First-principles data

Q: What does r2SCAN+rVV10 give for the reaction H2Se(g) → SeH* + H* (dissociative adsorption; SeH goes to the Al atom and H to the As atom) at two bonded surface atoms (bare Al and bare As) on clean (110) surface of AlAs (cell area 1.36 nm²) (remark: charges from the smooth valence density)?
A: The combined Bader charge of the gas-phase-derived atoms at the saddle point is -0.39 e and the total atomic charge from Bader analysis of the atoms that came from the gas, products adsorbed is -0.91 e.

Task: estimate the r2SCAN+rVV10 result for the etch step XeF2(g) → F (on 1 C) + XeF (on 1 C) (XeF2 breaking its Xe-F bond) on symmetric-dimer (2×1) reconstruction of bare diamond(100) (cell area 1.01 nm²) (remark: r2SCAN+rVV10's magnetism here may be an artefact; charges from the smooth valence density).
Answer: total QTAIM charge of the gas-derived atoms at the transition state -0.18 e and q_Bader summed over the atoms from the gas (adsorbed product state) -0.56 e